Calculated properties

* dissociation of adsorbed H₂O into adsorbed OH and H on Ir(211) with 1.6 preadsorbed Cp ligands per nm², 1.82 nm² surface supercell: rev-vdW-DF2 (remark: this method missed its lab check on clean surfaces' barriers; the clean surface's cell may differ in width) energy of the transition state less that on the clean surface, both relative to the gas 0.03 eV
* dissociation of Si₃H₈* into SiH₃SiH₂SiH₂* and H* on the Si-terminated C54 TiSi₂(111) surface precovered with 8.8 Br atoms/nm², 1.36 nm² surface supercell: r²SCAN+rVV10//rev-vdW-DF2 (remark: the same calculation in rev-vdW-DF2 missed its lab check on clean surfaces' barriers; the layer has a lower arrangement that the search missed; the surface itself rearranges; counts from the reactant's rearranged layer; the top may be too high, as its layer is in a higher form than the reactant's; the search may have missed a lower arrangement of the layer; may include a further rebuilding of the surface; the layer is metastable; it binds differently on the clean surface) energy of the transition state less that on the clean surface, both relative to the gas 2.70 eV